Simulation summary

monoclinic RbPa₂SbS₈ (space group No. 8) by r²SCAN+rVV10 → cell volume per atom 25.3 Å³ per atom
orthorhombic In₂CrPuO₈ (space group No. 65) by r²SCAN → cell volume per atom 12.3 Å³ per atom
monoclinic CuZrI₆ (space group No. 5) by r²SCAN+rVV10 → cell volume per atom 38.4 Å³ per atom
tetragonal ordered LaCu₂Ge₁.₅Si₀.₅ (space group No. 115) by r²SCAN → cell volume per atom 17.8 Å³ per atom
tetragonal RhIr₄Al₅ (space group No. 123) by r²SCAN → cell volume per atom 13.4 Å³ per atom
monoclinic Ba₁₂Pt₂Bi₅ (space group No. 12) by r²SCAN+rVV10 → cell volume per atom 48.7 Å³ per atom
monoclinic C₁₀H₁₀BaO₈S₂ (space group No. 15) by r²SCAN+rVV10 → cell volume per atom 10.3 Å³ per atom
orthorhombic NbNiPt₆ (space group No. 69) by r²SCAN → cell volume per atom 15.0 Å³ per atom
tetragonal HfGa₃ (space group No. 139) by r²SCAN → cell volume per atom 16.7 Å³ per atom
tetragonal Ti₂CrCoIr₂Ga₂ (space group No. 115) by r²SCAN → cell volume per atom 13.9 Å³ per atom
orthorhombic ScPdAl₂ (space group No. 63) by r²SCAN → cell volume per atom 17.2 Å³ per atom
monoclinic Pt₅In (space group No. 12) by r²SCAN → cell volume per atom 15.9 Å³ per atom
RhCu3Zn6 (space group P21/m) by r²SCAN → cell volume per atom 12.9 Å³ per atom
tetragonal Zr₂Pt₃CuSi₄ (space group No. 115) by r²SCAN → cell volume per atom 15.8 Å³ per atom
orthorhombic LiSrTa₂O₆F (space group No. 74) by r²SCAN → cell volume per atom 13.0 Å³ per atom
monoclinic La₆SiS₃Cl₂ (space group No. 12) by r²SCAN+rVV10 → cell volume per atom 26.1 Å³ per atom
trigonal RbYMgBr₆ (space group No. 163) by r²SCAN+rVV10 → cell volume per atom 35.4 Å³ per atom
orthorhombic YSc₂Ir (space group No. 63) by r²SCAN → cell volume per atom 23.2 Å³ per atom
triclinic C₃₆H₂₄Cl₄N₂O₈ (space group No. 2) by r²SCAN+rVV10 → cell volume per atom 10.4 Å³ per atom
tetragonal Ag₂BeGeO₄ (space group No. 82) by r²SCAN → cell volume per atom 11.8 Å³ per atom
orthorhombic YZrGa₄ (space group No. 71) by r²SCAN → cell volume per atom 19.1 Å³ per atom
rhombohedral K₂BaBe₂H₈ (space group No. 166) by r²SCAN → cell volume per atom 13.3 Å³ per atom
rhombohedral PtTi₃Te₆ (space group No. 148) by r²SCAN → cell volume per atom 25.1 Å³ per atom
orthorhombic Ce₄Mg₅Ge₆ (space group No. 36) by r²SCAN → cell volume per atom 24.0 Å³ per atom
trigonal CaPtV₂O₈ (space group No. 164) by r²SCAN → cell volume per atom 14.0 Å³ per atom
rhombohedral La₂FeAlO₆ (space group No. 148) by r²SCAN+U → cell volume per atom 11.6 Å³ per atom
cubic Sc₆In₂O (space group No. 225) by r²SCAN → cell volume per atom 20.1 Å³ per atom
C-type indium metaphosphate by r²SCAN → cell volume per atom 13.3 Å³ per atom
K2TlMnI6 (space group P1) by r²SCAN+U+rVV10 → cell volume per atom 39.9 Å³ per atom
orthorhombic Ca₄AgGa₃ (space group No. 25) by r²SCAN → cell volume per atom 26.2 Å³ per atom
monoclinic Rb₆H₅I (space group No. 12) by r²SCAN+rVV10 → cell volume per atom 30.9 Å³ per atom
orthorhombic LaTiBi₃ (space group No. 57) by r²SCAN+rVV10 → cell volume per atom 28.7 Å³ per atom